Calculated properties

9R-BaRuO3 [R-3m] (-3.6% uniaxial strain along [11-20], other dimensions held) was studied in r2SCAN+SOC, where its energy relative to the unstrained cell equals 11.67 meV/atom and its uniaxial stress, positive in tension equals -7.862 GPa.
W2GaSi3 [P4mm, No. 99] was studied in r2SCAN, where its density of states within about 0.2 eV of the Fermi level equals 0.305 states/eV per atom, its Drude plasma energy (mean over directions) equals 3.634 eV, its Drude plasma energy (in the basal plane) equals 4.167 eV, its Drude plasma energy (along c) equals 2.214 eV, its resistivity times mean free path, ρλ (mean over directions) equals 18.74 10⁻¹⁶ Ω m² and its resistivity times mean free path, ρλ (in the basal plane) equals 14.44 10⁻¹⁶ Ω m².
Ag2MgSnCl6 [R3, No. 146] was studied in r2SCAN, where its formation energy equals -1.21 eV/atom.
3R-NbSe2 (-1.5% [11-20] uniaxial strain, lateral dimensions fixed) was studied in r2SCAN+D3(BJ), where its density of states within about 0.2 eV of the Fermi level equals 0.890 states/eV per atom, its mean Fermi velocity equals 2.420 10⁵ m/s, its energy relative to the unstrained cell equals 2.417 meV/atom and its uniaxial stress, positive in tension equals -2.445 GPa.